Simulation summary

Formula; Case; Method; Remark; Result
clean Ga-adatom GaN(0001)-(2×2) surface; neutral As atom on N's site, A = 1.05 nm² per surface cell; HSE06-D3(BJ)//r2SCAN+rVV10; r2SCAN+rVV10 missed its lab check; segregation energy from the sixth atomic layer to the second atomic layer, negative if favourable -1.70 eV
GaN(000-1) surface with hydrogen adatoms; neutral In atom on Ga's site, three-quarters of the surface atoms H-terminated, A = 1.05 nm² per cell; ωB97M-V//r2SCAN+rVV10; r2SCAN+rVV10 missed its lab check; "segregation energy from the sixth atomic layer to the second atomic layer, negative if favourable -0.06 eV; segregation energy from the sixth to the fourth atomic layer, negative if favourable -0.08 eV"
clean GaAs(111)B-2×2; neutral Al atom on Ga's site, 1.66 nm² cell; rev-vdW-DF2//r2SCAN+rVV10; r2SCAN+rVV10 missed its lab check; "segregation energy from the sixth atomic layer to the second atomic layer, negative if favourable 0.02 eV; segregation energy from the sixth to the fourth atomic layer, negative if favourable 0.00 eV"